1. near-interface O vacancy in the nitrided SiO2/4H-SiC system on the polar (0001) and (000-1) faces, 5.6 Å into the amorphous SiO2 from interface 1, the Si face, (0001), of 4H-SiC against nitrided SiO2, total charge 0, reaction: Si-Si + HF → Si-F + H-Si: HISS (remark: one path at one site in one model; an end point may not be fully relaxed; may include a change elsewhere in the stack; more than one step, with one saddle converged; not checked against measurements) forward barrier 1.65 eV, reverse barrier 4.44 eV
2. a Si dangling bond (backed by two O and one Si) near the interface of SiO2 on Si(111), 1.4 Å into the amorphous SiO2 from interface 1, total charge 0, reaction: Si-H + HF → Si-F + H2: r²SCAN+rVV10 (remark: one path at one site in one model; not checked against measurements) forward barrier 0.98 eV